Computed values

According to HSE06 (partly with r2SCAN force constants) + T-matrix and Boltzmann transport, silver replacing silicon in 4H-SiC (4H, Si(h) site, neutral charge state, 3 unpaired electrons, defect concentration 1×10²⁰ cm⁻³, directionally averaged) (remark: the same calculation in r2SCAN missed its lab check; leaves out scattering by the defect's spin or reorientation; from a small supercell, whose images affect the defect strongly) has a κ_lat at 300 K with the defects modeled as pure mass disorder of 187 W/m·K and a lattice thermal conductivity at 300 K with defect scattering from force-constant changes only of 247 W/m·K.
According to PBEsol (partly with r2SCAN force constants) + T-matrix and Boltzmann transport, a substitutional niobium impurity in diamond (C) (q = +1, Nb relaxed off-site, no electron–phonon scattering) (remark: the same calculation in r2SCAN missed its lab check on dopants that give free carriers; rough, as it's largely extrapolated to long waves; from a small supercell, whose images affect the defect strongly) has a κ_ph (T = 300 K, n_def = 1 × 10²¹ cm⁻³) of 122 W/m·K.
According to HSE06 (partly with r2SCAN force constants) + T-matrix and Boltzmann transport, yttrium replacing hafnium in monoclinic HfO2 (space group P21/c) (charge state -1, free-carrier scattering neglected, defect concentration 1×10²⁰ cm⁻³, lattice parameters a < b < c) (remark: the same calculation in r2SCAN missed its lab check on dopants that give free carriers; the defect's scattering is probably a little low; the host's anharmonic force constants fit less well than usual) has an a-axis phonon thermal conductivity at 300 K of 12.6 W/m·K, a phonon thermal conductivity in the b direction at 300 K of 13.4 W/m·K and a phonon thermal conductivity normal to the (001) plane at 300 K of 10.7 W/m·K.
According to HSE06 (partly with r2SCAN force constants) + T-matrix and Boltzmann transport, iron replacing aluminum in AlN (charge state +1, 4 unpaired electrons, free-carrier scattering neglected, defect concentration 1 × 10²⁰ cm⁻³) (remark: the same calculation in r2SCAN missed its lab check on dopants that give free carriers; the defect's scattering is probably a little low; leaves out scattering by the defect's spin or reorientation) has a κ_L (⊥ c, 300 K) of 162 W/m·K and a lattice contribution to the thermal conductivity in the c direction at 300 K of 158 W/m·K.
According to PBEsol (partly with r2SCAN force constants) + T-matrix and Boltzmann transport, phosphorus replacing zinc in ZnInGaO4 (space group R3m) (ordered structure, charge state +3, phonon-carrier scattering neglected, directionally averaged) (remark: the same calculation in r2SCAN missed its lab check on dopants that give free carriers; the defect's scattering is probably a little low; the real, disordered material conducts heat much less well) has a lattice thermal conductivity (LTC) with 1 × 10^17 defects/cm^3 at T = 300 K of 23.2 W/m·K, a κ_ph (T = 300 K, n_def = 1 × 10¹⁸ cm⁻³) of 23.1 W/m·K, a lattice thermal conductivity κ_l (300 K, 1e19 defects/cm³) of 21.8 W/m·K, a lattice thermal conductivity κ_L (300 K, 1e20 defects/cm³) of 16.2 W/m·K and a κ_ph (T = 300 K, n_def = 1 × 10²¹ cm⁻³) of 8.31 W/m·K.
At the PBEsol (partly with r2SCAN force constants) + T-matrix and Boltzmann transport level, carbon replacing oxygen in cubic In2O3 (net charge: -1, unpaired electrons: 1, free-carrier scattering omitted) (remark: the same calculation in r2SCAN missed its lab check on dopants that give free carriers; the defect's scattering is probably a little low; leaves out scattering by the defect's spin or reorientation; the change in the bonds probably reaches beyond the atoms calculated) shows a lattice thermal conductivity (LTC) with 1 × 10^17 defects/cm^3 at T = 300 K of 12.8 W/m·K, a κ_ph (T = 300 K, n_def = 1 × 10¹⁸ cm⁻³) of 12.8 W/m·K, a lattice thermal conductivity κ_l (300 K, 1e19 defects/cm³) of 12.6 W/m·K, a lattice thermal conductivity κ_L (300 K, 1e20 defects/cm³) of 11.4 W/m·K and a κ_ph (T = 300 K, n_def = 1 × 10²¹ cm⁻³) of 7.50 W/m·K.
According to HSE06 (partly with r2SCAN force constants) + T-matrix and Boltzmann transport, cadmium replacing zinc in ZnO (N_defect = 1E+20 cm-3, zero defect charge) (remark: the same calculation in r2SCAN missed its lab check) has a κ_L (⊥ c, 300 K) of 38.1 W/m·K and a lattice contribution to the thermal conductivity in the c direction at 300 K of 39.8 W/m·K.
According to HSE06 (partly with r2SCAN force constants) + T-matrix and Boltzmann transport, phosphorus replacing oxygen in beta-Ga2O3 (3-fold O site (bonded to 2 tetrahedral Ga), q = +1, off-site P, without phonon–carrier scattering, defect density 1e20 cm⁻³, orientational average) (remark: the same calculation in r2SCAN missed its lab check on dopants that give free carriers) has a κ_lat at 300 K with the defects modeled as pure mass disorder of 16.1 W/m·K.
According to r2SCAN + T-matrix and Boltzmann transport, Fe on Si's site in beta-Si3N4 (space group P63/m) (charge -2, 4 unpaired electrons, no free-carrier scattering, 1e20 defects/cm³) (remark: this method missed its lab check on dopants that give free carriers; the defect's scattering is probably a little low; leaves out scattering by the defect's spin or reorientation; may not be converged in the phonon mesh; this method makes the pure crystal's conductivity far too high) has a κ_L (⊥ c, 300 K) of 53.9 W/m·K and a lattice contribution to the thermal conductivity in the c direction at 300 K of 92.2 W/m·K.
At the r2SCAN + T-matrix and Boltzmann transport level, antimony replacing gallium in GaAs (charge state +2, free-carrier scattering neglected) (remark: this method missed its lab check on dopants that give free carriers; the defect's scattering is probably a little low; the change in the bonds probably reaches beyond the atoms calculated) shows a lattice thermal conductivity (LTC) with 1 × 10^17 defects/cm^3 at T = 300 K of 42.6 W/m·K, a κ_ph (T = 300 K, n_def = 1 × 10¹⁸ cm⁻³) of 42.4 W/m·K, a lattice thermal conductivity κ_l (300 K, 1e19 defects/cm³) of 41.1 W/m·K, a lattice thermal conductivity κ_L (300 K, 1e20 defects/cm³) of 32.8 W/m·K and a κ_ph (T = 300 K, n_def = 1 × 10²¹ cm⁻³) of 16.2 W/m·K.
According to HSE06 (partly with r2SCAN force constants) + T-matrix and Boltzmann transport, an interstitial fluorine atom in InP (charge state -1, free-carrier scattering neglected) (remark: the same calculation in r2SCAN missed its lab check on dopants that give free carriers; the defect's scattering is probably a little low) has a lattice thermal conductivity (LTC) with 1 × 10^17 defects/cm^3 at T = 300 K of 71.6 W/m·K, a κ_ph (T = 300 K, n_def = 1 × 10¹⁸ cm⁻³) of 70.8 W/m·K, a lattice thermal conductivity κ_l (300 K, 1e19 defects/cm³) of 64.1 W/m·K, a lattice thermal conductivity κ_L (300 K, 1e20 defects/cm³) of 39.2 W/m·K and a κ_ph (T = 300 K, n_def = 1 × 10²¹ cm⁻³) of 16.5 W/m·K.
According to r2SCAN + T-matrix and Boltzmann transport, platinum replacing germanium in zinc-blende Ge0.5Si0.5 (ordered model, charge q = 0) (remark: this method missed its lab check; rough, as its electronic state depends on the k-points; the real, disordered material conducts heat much less well; rough, as an atom is too loosely held to be harmonic) has a lattice thermal conductivity (LTC) with 1 × 10^17 defects/cm^3 at T = 300 K of 124 W/m·K, a κ_ph (T = 300 K, n_def = 1 × 10¹⁸ cm⁻³) of 108 W/m·K, a lattice thermal conductivity κ_l (300 K, 1e19 defects/cm³) of 63.4 W/m·K, a lattice thermal conductivity κ_L (300 K, 1e20 defects/cm³) of 18.5 W/m·K and a κ_ph (T = 300 K, n_def = 1 × 10²¹ cm⁻³) of 3.18 W/m·K.
According to r2SCAN + T-matrix and Boltzmann transport, interstitial O in zinc-blende BP (space group F-43m) (neutral, 1e20 defects/cm³) (remark: this method missed its lab check; rough, as an atom is too loosely held to be harmonic) has a lattice thermal conductivity at 300 K with defect scattering from force-constant changes only (defect mass neglected) of 249 W/m·K.
According to HSE06 (partly with r2SCAN force constants) + T-matrix and Boltzmann transport, antimony replacing boron in BN (space group F-43m) (net charge: +1, unpaired electrons: 1, free-carrier scattering omitted) (remark: the same calculation in r2SCAN missed its lab check on dopants that give free carriers; the defect's scattering is probably a little low; leaves out scattering by the defect's spin or reorientation; from a small supercell, whose images affect the defect strongly) has a lattice thermal conductivity (LTC) with 1 × 10^17 defects/cm^3 at T = 300 K of 897 W/m·K, a κ_ph (T = 300 K, n_def = 1 × 10¹⁸ cm⁻³) of 851 W/m·K, a lattice thermal conductivity κ_l (300 K, 1e19 defects/cm³) of 664 W/m·K, a lattice thermal conductivity κ_L (300 K, 1e20 defects/cm³) of 282 W/m·K and a κ_ph (T = 300 K, n_def = 1 × 10²¹ cm⁻³) of 70.9 W/m·K.
According to PBEsol (partly with r2SCAN force constants) + T-matrix and Boltzmann transport, interstitial N in α-Al2O3 (space group R-3c) (charge -3, no free-carrier scattering, 1e20 defects/cm³, averaged over directions) (remark: the same calculation in r2SCAN missed its lab check on dopants that give free carriers; the defect's scattering is probably a little low) has a phonon thermal conductivity k_ph at 300 K for a Casimir length of 20 nm of 9.65 W/m·K, a phonon thermal conductivity k_ph at 300 K for a Casimir length of 100 nm of 14.9 W/m·K and a phonon thermal conductivity k_ph at 300 K for a Casimir length of 1000 nm of 22.2 W/m·K.
According to r2SCAN + T-matrix and Boltzmann transport, a substitutional oxygen impurity in Ge (charge state -2, off-site O (interstitial–vacancy-like), free-carrier scattering neglected, defect concentration 1×10²⁰ cm⁻³) (remark: this method missed its lab check on dopants that give free carriers; rough, as its electronic state depends on the k-points; rough, as an atom is too loosely held to be harmonic; sensitive to a small gap between the defect's levels) has a phonon thermal conductivity k_ph at 300 K for a Casimir length of 20 nm of 5.58 W/m·K, a phonon thermal conductivity k_ph at 300 K for a Casimir length of 100 nm of 9.07 W/m·K and a phonon thermal conductivity k_ph at 300 K for a Casimir length of 1000 nm of 12.9 W/m·K.
At the r2SCAN + T-matrix and Boltzmann transport level, Ge on Ga's site in wurtzite GaN (space group P63mc) (charge +1, no free-carrier scattering, 1e20 defects/cm³) (remark: this method missed its lab check on dopants that give free carriers; the defect's scattering is probably a little low) shows a κ_L (⊥ c, 300 K) of 213 W/m·K and a lattice contribution to the thermal conductivity in the c direction at 300 K of 211 W/m·K.
According to r2SCAN + T-matrix and Boltzmann transport, interstitial C in diamond cubic Si (space group Fd-3m) (neutral, 1e20 defects/cm³) (remark: this method missed its lab check; rough, as its electronic state depends on the k-points; rough, as an atom is too loosely held to be harmonic) has a phonon thermal conductivity k_ph at 300 K for a Casimir length of 20 nm of 13.0 W/m·K, a phonon thermal conductivity k_ph at 300 K for a Casimir length of 100 nm of 23.9 W/m·K and a phonon thermal conductivity k_ph at 300 K for a Casimir length of 1000 nm of 35.7 W/m·K.